Formula; Space group; Method; Result
lithium tetrabromoaluminate; P-42c; r2SCAN+rVV10; ΔEf -1.43 eV per atom
C₁₄H₆S₄; C2/c; r2SCAN+rVV10; "C–H nearest-neighbor distance 1.08 angstrom; smallest carbon–carbon separation d_min 1.37 angstrom; C–S nearest-neighbor distance 1.72 angstrom"